DFT results

| formula | case | theory | remark | result |
|---|---|---|---|---|
| otherwise Cl-terminated Si(001)-(2×1) | reaction GeH3SiH3(g) → GeH2SiH3* + H* (dissociative adsorption) at the two atoms of one dimer (bare Si and bare Si), cell area 2.36 nm² | r2SCAN+rVV10 | - | Δμ_z per cell at the TS relative to the surface before reaction (z along the outward normal) 0.51 e Å; TS partial charge on the reacting Ge atom (Hirshfeld partitioning) 0.28 e; TS partial charge on the reacting H atom (Hirshfeld partitioning) -0.06 e; Δμ_z (outward), adsorbed-product state minus pre-step surface 0.17 e Å |
| (101) surface of α-cristobalite SiO2 with 4.9 Q³ silanols per nm² | reaction Ga-O-H* + SiCl4 → Ga-O-SiCl3* + HCl (next cycle's ligand exchange; following O-H* + GaMe3 → O-GaMe2* + CH4 and then O-GaMe2* + H2O → O-GaMe(OH)* + CH4 and then O-GaMe(OH)* + H2O → O-Ga(OH)2* + CH4; the grafted Ga is bonded to one O and one OH of the surface), cell area 1.63 nm² | r2SCAN+rVV10 | the saddle covers only part of the step; the starting surface has a lower form | Δμ_z per cell at the TS relative to the surface before reaction (z along the outward normal) -0.41 e Å |
| (2×1)-reconstructed Si0.5Ge0.5(100) surface with each dimer atom terminated by one chlorine atom | etch step Cl2(g) → Cl (held as an anion, near the surface but with no covalent bond to it) + Cl (on the site's neighbour Ge and the site's own Si), with the surface's Ge-Si (the named bond) parted (the first reaction of Cl2 near the Si-Ge dimer bond of (*Ge)2(*GeCl)SiCl), near the site: one Ge that starts bonded to Cl at 2.16, Si at 2.40, Si at 2.41 and Si at 2.46 Å, 1.22 nm² cell | r2SCAN+rVV10 | one random arrangement of the alloy | transition-state shift in the cell's outward dipole moment, referenced to the surface before the step -0.06 e Å; Hirshfeld charge at the saddle point on the Ge atom taking part in the reaction 0.11 e; outward dipole moment of the cell with the products adsorbed, relative to the unreacted surface -0.64 e Å |
| Ge(100)-(2×1), with one Br on each dimer atom | etch step (*Ge)2(*GeBr)GeBr + HCl(g) → (*Ge)2GeBrCl + *GeHBr (HCl breaking the Ge-Ge dimer bond), 1.28 nm² cell | r2SCAN+rVV10 | - | transition-state shift in the cell's outward dipole moment, referenced to the surface before the step 0.03 e Å; Hirshfeld charge at the saddle point on the Cl atom taking part in the reaction -0.01 e; Hirshfeld charge at the saddle point on the H atom taking part in the reaction 0.01 e; outward dipole moment of the cell with the products adsorbed, relative to the unreacted surface -0.03 e Å |